When 1T-niobium(IV) telluride in P-3m1 is calculated with PBE+D3(BJ), the c-axis resistivity–mean free path product is 27.83 10⁻¹⁶ Ω m².
We ran PBE on TiMo2Co2Si3 in Cmcm (at 2 GPa) and found that its average DOS within approximately ±0.4 eV of the Fermi level is 0.520 states/eV per atom.
When MgZnSSe in P3m1 (+1.2% (0001) biaxial strain) is calculated with GLLB-SC, the calculated electronic band gap is 3.4 eV.
We ran GFN1-xTB (tight binding) on GeSi2N4 in Pm (+3% shear strain between [010] and [100]) and found that its directional harmonic mean hole mass ⟨1/m_h*⟩⁻¹ is 1.981 mₑ, its strain-induced change in total energy is 2.072 meV/atom and its σ_shear is 1.873 GPa.